TASK predicts that cubic NaCaPbNbO6 in F-43m (remark: doubtful) has a hole effective mass (harmonic mean over directions) of 1.463 m_e. LAK gives tetragonal germanium diselenide in I-42d (+1.6% biaxial strain in the (001) plane) a hole effective mass (harmonic mean over directions) of 0.560 m_e, an E_strained − E_unstrained of 0.746 meV atom⁻¹ and a mean in-plane stress σ_∥ (positive = tensile) of 0.318 GPa. AK13 gives tetragonal NOClF4 in I4cm (at 1 GPa) (remark: doubtful) a hole effective mass (harmonic mean over directions) of 6.199 m_e. optB88-vdW gives α-B in R-3m (+2.4% biaxial strain in the (11-20) plane, other dimensions held) a hole effective mass (harmonic mean over directions) of 0.317 m_e. As measured, unstrained B (β-rhombohedral, R-3m) has a hole mass of 1.8 m_e. r2SCAN meta-GGA predicts that monoclinic aluminum tantalum niobium oxide Al2TaNbO8 in Cm (-3% biaxial strain in the (100) plane, other dimensions held) has a hole effective mass (harmonic mean over directions) of 2.749 m_e, an E_strained − E_unstrained of 35.15 meV atom⁻¹ and a mean in-plane stress σ_∥ (positive = tensile) of -16.58 GPa. DFT (PBEsol) predicts that Pb2SnZnSe4 in Pm has a hole effective mass (harmonic mean over directions) of 0.428 m_e and a median optical transition energy of 3.415 eV. r2SCAN meta-GGA gives trigonal magnesium cadmium beryllium selenide Mg3Cd2BeSe6 in P3m1 a hole effective mass (harmonic mean over directions) of 0.479 m_e. r2SCAN meta-GGA gives monoclinic lithium chromium bromide Li2CrBr4 in C2/m (+1.6% biaxial strain in the (010) plane) (remark: doubtful) a hole effective mass (harmonic mean over directions) of 3.603 m_e. DFT-LDA predicts that rhombohedral Ca2ZnSO6 in R-3 has a hole effective mass (harmonic mean over directions) of 1.892 m_e. r2SCAN meta-GGA gives orthorhombic yttrium tantalum oxide Y3TaO7 in Cmcm (-2% biaxial strain in the (010) plane) a hole effective mass (harmonic mean over directions) of 1.768 m_e, an E_strained − E_unstrained of 11.96 meV atom⁻¹ and a mean in-plane stress σ_∥ (positive = tensile) of -7.145 GPa. HSE06 hybrid DFT gives trigonal SrMg2Sb2O8 in P-3 (remark: doubtful) a hole effective mass (harmonic mean over directions) of 6.412 m_e. r2SCAN meta-GGA predicts that trigonal yttrium bismuth oxide YBiO3 in P-3m1 has a hole effective mass (harmonic mean over directions) of 0.979 m_e. vdW-DF-cx predicts that monoclinic tin(II) oxalate in C2/c (-1% biaxial strain in the (001) plane) (remark: doubtful) has a hole effective mass (harmonic mean over directions) of 1.366 m_e. r2SCAN meta-GGA predicts that Mg3SnSe2Te2 in R3m (+2.4% biaxial strain in the (11-20) plane) has a hole effective mass (harmonic mean over directions) of 0.518 m_e, an E_strained − E_unstrained of 8.243 meV atom⁻¹ and a mean in-plane stress σ_∥ (positive = tensile) of 1.911 GPa. r2SCAN meta-GGA gives tetragonal niobium vanadium oxide NbVO5 in P4/nmm (+2% uniaxial strain along [001], other dimensions held) a hole effective mass (harmonic mean over directions) of 2.113 m_e, an E_strained − E_unstrained of 1.189 meV atom⁻¹ and a uniaxial tensile stress (negative in compression) of 1.730 GPa. WC gives tetragonal tin mercury zinc sulfide SnHgZn2S4 in I-42m a hole effective mass (harmonic mean over directions) of 1.282 m_e. r2SCAN meta-GGA gives cubic BYNO in Fm-3m (+2.4% biaxial strain in the (001) plane, other dimensions held) (remark: doubtful) a hole effective mass (harmonic mean over directions) of 1.518 m_e. r2SCAN meta-GGA predicts that tetragonal ordered ZnSe0.2Te0.8 in I-4 has a hole effective mass (harmonic mean over directions) of 0.239 m_e. r2SCAN meta-GGA gives KNa2PO4 in I-42m (remark: doubtful) a hole effective mass (harmonic mean over directions) of 4.465 m_e. DFT (PBEsol) predicts that triclinic Na2ZnBr2I2 in P1 (remark: doubtful) has a hole effective mass (harmonic mean over directions) of 1.267 m_e. r2SCAN+D3(BJ) gives trigonal TeP2O6F2 in P-3 a hole effective mass (harmonic mean over directions) of 2.870 m_e. r2SCAN meta-GGA predicts that trigonal RbCaSbBr6 in P-31m has a hole effective mass (harmonic mean over directions) of 1.930 m_e and an energy relative to the ordered P312 structure of 67.83 meV atom⁻¹. HSE06 hybrid DFT predicts that BaBe2ZnB2O6F2 in P-3 (at 8 GPa) (remark: doubtful) has a hole effective mass (harmonic mean over directions) of 1.967 m_e. LDA (VWN) gives trigonal zinc telluride in P-3m1 a hole effective mass (harmonic mean over directions) of 0.261 m_e. Experiment gives ZnTe (zinc blende, F-43m) a hole mass of 0.6 m_e (single value). r2SCAN meta-GGA predicts that orthorhombic Ga2AlAsN2 in C2221 (remark: doubtful) has a hole effective mass (harmonic mean over directions) of 0.382 m_e. GAM gives monoclinic C26H10F4S4 in P21/c (remark: doubtful) a hole effective mass (harmonic mean over directions) of 5.240 m_e. r2SCAN+D3(BJ) predicts that orthorhombic oxygen difluoride in Pnma (remark: doubtful: the pseudopotential, basis or grid may have caused an error) has a hole effective mass (harmonic mean over directions) of 4.802 m_e. DFT (PBEsol) gives tetragonal silica in P42/mnm (on the lattice of GeO2) a hole effective mass (harmonic mean over directions) of 1.357 m_e. r2SCAN+SOC gives Cs2InI5 in P4/mmm a hole effective mass (harmonic mean over directions) of 0.924 m_e. r2SCAN meta-GGA gives triclinic CuFeBr2I2 in P1 (-2% biaxial strain in the (010) plane) (remark: doubtful) a hole effective mass (harmonic mean over directions) of 2.043 m_e. DFT-LDA predicts that rhombohedral ordered In0.6Al0.4P in R3m has a hole effective mass (harmonic mean over directions) of 0.225 m_e. r2SCAN meta-GGA predicts that rhombohedral lithium copper chloride Li3CuCl4 in R3m has a hole effective mass (harmonic mean over directions) of 1.741 m_e.